Simulation summary

BeAg2SiSe4 (I-4, tetragonal), Co_Ag defect (site 1 of 2), substitution level 1/10 by PET-OMat-S+D3(BJ) (machine-learned potential) -> substitution energy 0.84 eV
CaNi2SiAs (I4mm, tetragonal), (100) face, 7.9 Å thin film by DFT (PBEsol) -> work function 4.16 eV